Task: estimate the optB88-vdW//r²SCAN+rVV10 result for the reaction N-H* + Ru(tmm)(CO)3 → N-Ru(CO)3(tmm·H)* (Ru(tmm)(CO)3 = tricarbonyl(trimethylenemethane)ruthenium) at a full inhibitor layer of butanoic acid (bound by nPrCOOH + NH2* → C4H7O2* + NH3; 4.3 per nm²) on amorphous Si3N4 with 4.3 NH2 and 4.3 NH per nm² (1.16 nm² cell) (remark: not checked against measurements; from a constrained structure, not a true saddle; its edge-sharing tetrahedra may be unusually reactive; one patch of a glass that a learned potential made; the slab has a lower form; the true top may be higher).
Answer: ΔE$_{TS}$ (vs. separated reactants) 1.77 eV, ΔE‡ (from the adsorbed state) 2.54 eV and shift of the transition-state energy by the inhibitor, inhibited less uninhibited surface, each at its best site 1.64 eV

Q: What does r²SCAN+rVV10 give for the reaction P=O + NH3 → P(NH2)-OH of one molecule with one P=O bond in B- and P-doped silica glass with B:P:Si = 3:2:14 (simulated as Si$_{28}$B$_{6}$P$_{4}$O$_{75}$) (at one 1.45 Å bond picked for a low transition state, with the attacked P bonded to O at 1.45, O at 1.56, O at 1.57 and O at 1.58 Å, and the double bond's O to P at 1.45 Å, the 2nd of 2 such, before the molecule comes) (remark: the glass is a bond-switching model)?
A: The net charge on the attacked P by Bader partitioning is 3.76 e and the Bader charge on the O atom of the double bond is -1.46 e.

Task: estimate the PBEsol result for interstitial C at the coincidence interface of CoAl(110) with Si-terminated 3C-SiC(111) (one solute atom per 0.90 nm², matched at 8:11 surface cells, rotated by 12.4°, SiC strained by 3.1% and -3.3%) (remark: the same calculation in r2SCAN missed its lab check; an idealized interface, with no sites tried inside the SiC; the host has moments that may be an artifact; the interface was relaxed in a higher electronic state).
Answer: change in ideal work of separation per segregant atom, Rice-Wang thermodynamic model, segregant on the CoAl fracture surface (negative if embrittling) -0.56 eV

Task: estimate the RPBE + a Boltzmann size-effect model result for ZnRh in #221 (single-crystalline, specularity parameter p = 0, average over crystal orientations) (remark: not checked against measurements; its bulk resistivity comes from a calculation that missed its lab check).
Answer: thin-film resistivity at 295 K and 5 nm thickness 12.7 μΩ-cm, thin-film resistivity at 295 K and 10 nm thickness 9.31 μΩ-cm, thin-film resistivity at 295 K and 20 nm thickness 7.46 μΩ-cm and thin-film resistivity at 295 K and 50 nm thickness 6.31 μΩ-cm

Task: estimate the r2SCAN result for oxygen vacancy with incorporated hydrogen near the interface between amorphous HfO$_{2}$ and the amorphous In$_{3}$GaZn$_{2}$O$_{8}$ beneath it (0.5 Å into the a-In$_{3}$GaZn$_{2}$O$_{8}$ from interface 1) (remark: one site in one model; the passivant doesn't stay bonded at the defect; this method missed its lab check).
Answer: relaxed O-H bond length, charge +3 0.972 Å, harmonic O-H stretch wavenumber, charge state +3 3615 cm^-1, anharmonic O–H stretch-mode frequency at charge state +3 3421 cm^-1, harmonic vibrational frequency of the O-D stretch, charge +3 2632 cm^-1 and anharmonic O-D stretch wavenumber at charge state +3 2528 cm^-1

Task: estimate the PBEsol on HSE06 geometries result for the Fe$_{\mathrm{i}}$ defect in zinc blende Si$_{0.5}$Ge$_{0.5}$ (an ordered alloy, charge +1, spin 3/2, about C3v symmetry, nucleus: Ge with 4 Si at 2.38 to 2.40 Å, 4.89 Å from the atom with the most spin) (remark: the isotropic part lacks core polarization).
Answer: a$_{iso}$(⁷³Ge) 0.66 MHz and ⁷³Ge anisotropic hf coupling A$_{aniso}$ (A∥ = A$_{iso}$ + 2A_aniso) -0.64 MHz

Q: What does LDA give for wurtzite-type AlN with lithium substituted on 12.5% and tantalum on 12.5% of the cation sites (0 GPa, Al$_{36}$Li$_{6}$Ta$_{6}$N$_{48}$ quasirandom supercell, single configuration) (remark: not checked against measurements)?
A: The lattice parameter a is 3.190 Å and the c lattice parameter is 4.800 Å.

Q: What does rev-vdW-DF2//r²SCAN+rVV10 give for the reaction [C8H17S]* + Mo(CO)6 → [C8H17S]Mo(CO)5* + CO at a full inhibitor layer of 1-octanethiol (bound by OctSH + OH* → C8H17S* + H2O; 4.5 per nm²), less one molecule per cell, on non-crystalline Al$_{2}$O$_{3}$ with 7.2 surface OH groups per square nanometer (1.11 nm² supercell) (remark: not checked against measurements; an unconfirmed saddle; one patch of a glass that a learned potential made; the slab has a lower form)?
A: The ΔE$_{TS}$ (vs. separated reactants) is 2.23 eV and the ΔE‡ (from the adsorbed state) is 2.62 eV.

Q: What does r²SCAN+rVV10//rev-vdW-DF2 give for the dissociation of adsorbed SiH$_{2}$Br$_{2}$ into adsorbed SiHBr$_{2}$ and H on Mo(111) (remark: the same calculation in rev-vdW-DF2 missed its lab check; it probably has a faster way to split; the saddle is mainly another motion than the bond's breaking; further bonds break past the saddle)?
A: The activation barrier relative to the adsorbed reactant is 0.02 eV and the apparent activation energy relative to the gas-phase reactant is -0.99 eV.

Q: What does PBE0-D3(BJ) on r²SCAN+rVV10 geometries give for the reaction Si-N + HF → Si-F + H-N of one molecule with one Si-N bond in silicon-rich a-SiN:H ([H] = 13 at.%, cell composition Si$_{52}$N$_{56}$H$_{16}$) (attack on Si bonded to 4 N, cleaving one typical 1.75 Å bond to N that links 3 Si, at 118° and 127° to that bond) (remark: the glass is a bond-switching model; the attacked bond doesn't fully break)?
A: The computed HOMO–LUMO gap of the product cell at Γ is 4.05 eV.

Q: What does r²SCAN-D4/SMD//B3LYP-D4 with no outer waters give for the aqueous conversion of [Mn(HO2)2(H2O2)(OH)(H2O)2] (octahedral, quintet, ligand bound by 2 O and 1 OH, protonated at O ×3 and coordinated O) to [Mn(HO2)3(H2O)3] (octahedral, quintet, ligand bound by 3 O, protonated at O ×3) (balanced by liquid water; ligand, in any protonation state: peroxide) (remark: not checked against measurements)?
A: The standard ΔG at 25 °C is -9.6 kJ mol⁻¹.

Q: What does dielectric-dependent r²SCAN hybrid on r²SCAN geometries give for In substituting for Ga at an a-type threading edge dislocation (TED) in gallium(III) nitride in #186 (Burgers vector 1/3⟨11-20⟩, line along [0001], glide plane (1-100), core structure: 5/7 ring, one defect per 10.4 Å of line) (remark: the same calculation in r2SCAN missed its lab check in Si)?
A: The binding energy to the dislocation in charge state 0 (positive = attractive) is 1.00 eV.

Q: What does r²SCAN+rVV10//rev-vdW-DF2 give for the reaction Si(CH3)3(N(C(CH3)(NCH(CH3)2))(CH(CH3)2))* → Si(CH3)2(N(C(CH3)(NCH(CH3)2))(CH(CH3)2))* + CH3* on Cu(111) (remark: not checked against measurements)?
A: The surface reaction energy ΔE, each adsorbate in its own cell is -0.14 eV.

Q: What does RPBE//rev-vdW-DF2 give for CH$_{2}$CHC(O)CHCCHC* → CH$_{2}$CHCO* + CHCCHC* on Rh(111) (remark: not checked against measurements)?
A: The surface reaction energy ΔE, each adsorbate in its own cell is 0.11 eV.

Task: estimate the r2SCAN result for the Zn$_{\mathrm{Al}}$ defect in aluminium nitride (overall spin moment 1 μB when the defect charge is 0, 0 μB when it is -1) (remark: such energies were too low in their lab check).
Answer: vertical transition energy for radiative electron capture, initial charge state 0 3.84 eV, optical ionization energy (vertical) for electron detrapping from charge -1 4.77 eV, vertical transition energy for radiative hole capture, initial charge state -1 0.14 eV and vertical photoionisation energy for hole release from charge state 0 1.07 eV

Q: What does rev-vdW-DF2 give for Co(cyclo[CCHCHCHCH]) adsorbed on Co/Si-terminated CoSi(100) precovered with 15.4 Si per nm² (surface cell area 1.17 nm²) (remark: this method missed its lab check on clean surfaces; the surface itself rearranges)?
A: The formation energy, ΔE$_{form}$, using solid Co, CH$_{4}$ gas and H$_{2}$ gas as references is 4.38 eV and the change in adsorbate binding energy from the clean surface (positive = weakened, negative = strengthened) is -0.75 eV.

Q: What does HSE06 ΔSCF on r²SCAN geometries give for a Zn atom (neighbours O at 1.99, 2.00 and 2.03 Å; H at 1.73 Å; nearest metal Zn at 2.73 Å; 1.73 Å from the defect) at an O vacancy holding one H (charge +1; as H on metal; the missing O was bonded to 1 In, 1 Ga and 1 Zn; nearest metals In at 2.1 Å, Zn at 2.4 Å, Ga at 3.3 Å, In at 3.5 Å and Zn at 3.7 Å) in amorphous InGaZnO4 of low density (5.24 g/cm³) (remark: not checked against measurements; a learned potential made the glass; includes a lasting rearrangement of the glass; without the cell's charged background, about 0.2 eV higher per unit of positive charge)?
A: The Zn 2p binding energy relative to the average for zinc in the defect-free film is 0.30 eV.

Task: estimate the r²SCAN on r²SCAN+rVV10 geometries result for the reaction Si-O + HF → Si-F + H-O of one molecule with one Si-O bond in amorphous silicon oxycarbide with 9% C and no H (modelled as Si42C10O64) (at one 1.61 Å bond picked as typical, with the attacked Si bonded to 4 O, and the leaving O to 2 Si at an angle of 122° to the bond) (remark: barely checked against measurements; the glass is a bond-switching model; probably about 0.2 eV too low, to judge by coupled cluster on molecules; the attacked bond doesn't fully break).
Answer: reaction barrier measured from the free molecule and the empty glass 0.89 eV and energy barrier relative to the most stable pre-reaction complex at the bond 1.22 eV

Task: estimate the PBE0-D3(BJ) result for the gas-phase reaction ZnH(OMe) → Zn(OMe) + H.
Answer: Zn-L bond length in the reactant (L = leaving ligand, bound through H) 1.495 Å, total Wiberg-Mayer bond order to the leaving ligand 0.68, relaxed force constant of the dissociating bond 244 N/m, total Bader charge of the departing ligand in the reactant complex -0.30 e and ΔE$_{elec}$ for dissociation into unrelaxed fragments 340 kJ mol⁻¹

Task: estimate the r2SCAN result for an In atom (bonded to 6 O; 3.37 Å from the defect) at an O vacancy holding one H (charge +1; as H on metal; the missing O was bonded to 4 In; nearest metals In at 2.1 Å, In at 2.2 Å, In at 2.3 Å, In at 2.6 Å and In at 3.5 Å) in In-Ga-Zn oxide (amorphous, 10:1:1 metal atomic ratio) (remark: such values missed their lab check, which had only other elements; a learned potential made the glass).
Answer: QCC C_Q for In-115 192 MHz and EFG asymmetry parameter η 0.21

Task: estimate the rev-vdW-DF2//r²SCAN+rVV10 result for the etch step (*O)SiF3 + HCl(g) → *OH + SiClF3(g) (HCl breaking the last Si-O back bond; once the site has reacted with 1 HF) on amorphous SiO2 with 4.1 OH per nm² (at a site where one Si atom starts bonded to F at 1.56, F at 1.57, F at 1.57, O at 1.59 Å, 1.45 nm² cell) (remark: r2SCAN+rVV10 missed its lab check on barriers; one patch of a glass that a learned potential made; one site of one small amorphous model; the surface is metastable, as it has a lower form).
Answer: ΔE‡ relative to the adsorbed state 1.27 eV, apparent activation barrier relative to the separated reactants 0.95 eV and barrier for the reverse step, starting from the adsorbed products 0.90 eV

Q: What does RPBE on r²SCAN+rVV10 geometries give for a shorted capacitor of polar (Pca21) Hf0.5Zr0.5O2 (001) between Ti-ended TiN(111) electrodes (10 cation planes thick, ordered alloy, rock-salt TiN strained to fit the film, abrupt single-domain model, polarization counted from cubic fluorite) (remark: not checked against measurements; the film became distorted at an interface)?
A: The out-of-plane electric field E$_{film}$ (negative if opposed to the polarization P) is -1.4 MV/cm.

Q: What does ωB97M-V/SMD//B3LYP-D4 give for the third transition state in the aqueous cleavage of the B-N bond of B(OH)2-NHB(NH2)2 (a cluster model of boron nitride) by H3PO4 (3 further explicit waters, etchant at 1 mol/L, associative path; at this point: B-N breaks)?
A: The Wiberg bond index of the B–N bond to the leaving group is 0.30, the IAO atomic charge at the B centre is 0.89 e and the partial charge on the leaving nitrogen from intrinsic atomic orbital analysis is -0.78 e.

Q: What does ωB97M(2)//ωB97M-V give for the gas-phase reaction SeHCl → Se + HCl (remark: not checked against measurements; the products need a change of spin)?
A: The ΔH‡ (298 K), one step is 196.5 kJ mol⁻¹.